First-principles data

Q: What does RPBE//r²SCAN+rVV10 give for the reaction Mg-O-H* + Sn(NMe2)4 → Mg-O-Sn(NMe2)3* + HNMe2 (next cycle's ligand exchange; following O-H* + MgCp2 → O-Mg(C5H5)* + CpH and then O-Mg(C5H5)* + H2O → O-Mg(OH)* + CpH; the grafted Mg is bonded to two O and one OH of the surface) on α-cristobalite SiO2(101) with 4.9 single silanols per nm² (1.63 nm² cell) (remark: not checked against measurements; includes a rearrangement of the surface; the reference surface relaxed to a lower form; the starting fragment isn't quite the equation's)?
A: The adsorption energy before reaction (negative if bound) is -0.20 eV.